Computed values

Within rev-vdW-DF2, the (11-20) facet of trigonal GeC5 (space group No. 156) (5.5 Å slab) (remark: doubtful: the gap is so narrow that the bands may be crossed or inverted) is found to have a calculated minimum vertical band gap of 0.172 eV.

A Pb_{Al} center (site 1 of 3) in hexagonal Al5Mo (space group No. 182) (substituted fraction x = 1/30) was studied in DFT (r2SCAN), where its lattice parameter a equals 4.909 angstrom, its c equals 8.871 angstrom, its mean dopant–neighbour distance over the 12 closest atoms equals 2.874 angstrom and its volume change per atom equals 2.221 %.

Within DFT (PBEsol), the (11-20) facet of rhombohedral AlGaN2 (space group No. 160) (9.4 Å slab) is found to have a surface energy of 2.19 J m-2.

A 2D sheet of rhombohedral indium monotelluride (space group No. 160) (1 ML) was studied in r2SCAN+D3(BJ), where its ionization potential (IP) equals 5.68 eV.

A Cu_{Zn} center (site 2 of 2) in orthorhombic Zn3CdO4 (space group No. 38) (8.33% Cu-doped) was studied in DFT (PBE), where its net spin magnetisation per cell equals 1 μB and its largest local magnetic moment (spin contribution) equals 0.747 μB.

Li3AlGa2S3Se3 (space group Cm) was studied in DFT (r2SCAN), where its formation energy per atom equals -1.06 eV/atom.

Within DFT (PBEsol), In3As2Sb (space group P3m1) is found to have a lattice parameter a of 4.409 angstrom and a c of 10.81 angstrom.

Within DFT (PBE), a S_{As} center in orthorhombic Ga4AsBi3 (space group No. 38) (substituted fraction x = 1/4) is found to have a density of states N(E) averaged over approximately EF ± 0.4 eV of 0.184 states/eV per atom.

Within DFT (LDA), a 2D sheet of monoclinic Ge2SSe (space group No. 11) (thickness of 3 layers) is found to have a cleavage energy Ecl of 0.51 J m-2.

A neutral Vac_{O} center (site 1 of 2) in tetragonal LaSi2TaO8 (space group No. 119) (36 atoms per supercell, pure elements as reference) was studied in DFT (PBE) (remark: doubtful: it includes the strain energy of another functional's geometry), where its formation energy E_f equals 5.13 eV.

A Ru_{Ta} center in tetragonal TaAlPb2O6 (space group No. 123) (substituted fraction x = 1/4) was studied in DFT (PBE), where its lattice parameter a equals 3.963 angstrom, its c equals 7.925 angstrom, its mean dopant–neighbour distance over the 6 closest atoms equals 1.965 angstrom and its volume change per atom equals -0.930 %.

Within DFT (PBEsol), a neutral N vacancy (next to 3 Ti and 3 Zr) in HfZrTiN3 (space group P3m1) (24-atom cell, from the pure elements) is found to have a formation energy E_f of 3.24 eV.